{"formula": "rhombohedral K3Ag3Sb2", "sg": "R-3m, rhombohedral", "xc": "HSE06", "K_0 [GPa]": 20}
{"formula": "trigonal Mo3MnGa2C2", "sg": "P3m1, trigonal", "case": "V_Mo⁰ defect (site 1 of 3), relative to the pure elements, supercell of 32 atoms", "xc": "PBEsol", "defect formation enthalpy ΔH_f [eV]": 1.98}
{"formula": "trigonal CaCu2As2", "sg": "P-3m1, trigonal", "case": "Ge_As defect, 1 of 18 replaced", "xc": "LDA", "remark": "doubtful: it includes the strain energy of another functional's geometry", "energy of substitution [eV]": 0.70}
{"formula": "monoclinic Ba3Li2ZnCd3Ga6", "sg": "C2, monoclinic", "xc": "PET-OMAD-S (machine-learned potential)", "transverse acoustic velocity v_T in polycrystalline form [km/s]": 1.719, "Θ_D (elastic) [K]": 199.9}
{"formula": "orthorhombic BaMgAg(001) surface", "sg": "Pnma, orthorhombic", "case": "9.0 Å thick film", "xc": "HSE12s", "remark": "doubtful", "average DOS within approximately ±0.2 eV of the Fermi level [states/eV per atom]": 0.677}
{"formula": "hexagonal LaHBr2", "sg": "P6_3/mmc, hexagonal", "xc": "MACE-MPA-0+D3(BJ) (machine-learned potential)", "mean atomic volume [Å³ per atom]": 26.2}
{"formula": "ScAuIn", "sg": "P-62m", "case": "(10-10) surface, 4.4 Å film", "xc": "PBEsol", "E_vac − E_F [eV]": 4.11}
{"formula": "baddeleyite-type titania", "case": "Mg_Ti defect, 1 of 8 replaced", "xc": "r²SCAN", "unit-cell edge length a [angstrom]": 4.855, "b-axis length [angstrom]": 4.852, "c lattice constant [angstrom]": 5.046, "mean distance between the dopant and its 7 nearest neighbours [angstrom]": 2.113, "lattice volume change on a per-atom basis [%]": 0.965}
{"formula": "monoclinic Ba2Ca3Ag2(110) surface", "sg": "C2/m, monoclinic", "case": "8.4 Å thick film", "xc": "HSE12s", "theoretical band-gap energy [eV]": 0.00}
{"formula": "tetragonal GaPSe4", "sg": "P-42c, tetragonal", "xc": "r²SCAN+D3(BJ)", "theoretical widest gap in the density of states around E_F [eV]": 1.704, "theoretical energy separation between the highest filled and lowest empty states [eV]": 1.704}
{"formula": "orthorhombic In4GaAlAs6", "sg": "C222, orthorhombic", "case": "Sn_In defect (site 1 of 2), 1 of 8 replaced", "xc": "MS-PBEl", "remark": "doubtful: it includes the strain energy of another functional's geometry", "energy of substitution [eV]": 0.85}
{"formula": "tetragonal ZrTiSn(001) surface", "sg": "I4/mmm, tetragonal", "case": "7.8 Å thick film", "xc": "PBEsol+SOC", "average DOS within approximately ±0.2 eV of the Fermi level [states/eV per atom]": 1.428, "max. atomic spin moment m_s [μ_B]": 0.323, "largest single-atom μ_orb (magnitude) [μ_B]": 0.009}